r2SCAN molecular dynamics predicts that the recoil ejection of SiHBr2 from the surface of initially bare Si(100), with buckled dimers (p(2×2)), then modified (added HBr: 6.8 per nm²) (kick along the outward normal to the group SiHBr2 as a whole, which has 1 Si-Si bond to the surface and whose Si lies 1.29 Å below the highest atom, 1.18 nm² cell at 0 K, one trajectory after a recoil of 3.642 eV) has a perpendicular kinetic energy E⊥ of SiHBr2 at 27.19 fs of 3.13 eV, a perpendicular kinetic energy E⊥ of SiHBr2 at 57.99 fs of 2.27 eV, a perpendicular kinetic energy E⊥ of SiHBr2 at 95.39 fs of 1.32 eV, a perpendicular kinetic energy E⊥ of SiHBr2 at 148.19 fs of 0.42 eV and a perpendicular kinetic energy E⊥ of SiHBr2 at 297.79 fs of 0.06 eV.